NbRuTe4 (#31) was studied in r²SCAN+rVV10, where its shortest Ru–Te distance equals 2.66 Å and its shortest Nb–Te distance equals 2.67 Å. Within DFT-HSE06, Sn(SCN)F (Pnma) is found to have a computed minimum direct band gap of 3.83 eV, a computed fundamental gap including spin–orbit effects of 3.53 eV and a computed direct gap E_g,dir with spin-orbit coupling included of 3.81 eV. Within DFT-r2SCAN, CaAuSi (C2/m) is found to have an unscreened Drude plasma energy of 4.31 eV, a lowest unscreened intraband plasma energy over electric-field directions of 3.13 eV, a lowest plasmon energy of 13.66 eV, a solar absorptance of an opaque sample of 47 %, a visible light transmission (VLT) through a 10 nm film of 29 % and a bandwidth of hyperbolic dispersion of 0.00 eV. Ni3Ir (#62) was studied in DFT-r2SCAN, where its logarithmic derivative of the magnetic moment with respect to volume equals 1.13 and its bulk modulus (K) equals 243 GPa.